First-principles data

Within HSE06+BSE, Na4H2O2BrCl (Pm) is found to have an E$_b$^exc of the direct-exciton ground state of 0.814 eV, an E$_X$ (lowest bright state) of 4.076 eV and an index of refraction n at a wavelength of 589 nm accounting for electron-hole attraction of 1.765.